Computed values

Task: estimate the ωB97M-V/SMD//B3LYP-D4 result for the intermediate in the aqueous cleavage of the Si-Cl bond of Si(SiH3)3-Cl (a cluster model of silicon after a halogen's etch) by HF (1 further explicit water, etchant at 1 mol/L, associative path; at this point: adduct).
Answer: Si-Cl Wiberg bond order (bond to the leaving group) 0.36, intrinsic atomic orbital charge on the central Si 0.40 e, intrinsic atomic orbital charge on the leaving Cl -0.64 e and Si-F Wiberg bond order (new bond) 0.37